1. m-ZrO₂, hydrogen interstitial, charge 0, spin 1/2, about C1 symmetry, nucleus: Zr with 7 O at 2.08 to 2.26 Å, 3.24 Å from the atom with the most spin: r2SCAN on HSE06 geometries (remark: hardly checked against measurements for such a metal; this charge is never the stable one; much of the isotropic part may be the PAW potential's error; the isotropic part is numerically unsure by about 3 MHz; the orbital term is left out, and may be large; the isotropic part lacks core polarization; in a test radical the isotropic part was over 25% off the all-electron value) isotropic ⁹¹Zr hyperfine coupling a 25.0 MHz